First-principles data

- In₃AsSbP [Cmc2₁, orthorhombic]: PET-OMat-S (machine-learned potential) (remark: doubtful: the cell and its end members may not have kept one structure) mixing energy relative to In₃AsSb₂ and In₃AsP₂ in the Cmc21 structure 16.42 meV per atom